Simulation summary

formula; space group; theory; result
La₂RhIr₃As₄; P4̄m2; r2SCAN meta-GGA; E_f -0.95 eV atom⁻¹
Y₃CuS; Pnma; r2SCAN meta-GGA; "spectral width of the indefinite-permittivity range 0.00 eV; mean interband ε″ (800–2500 nm) 32"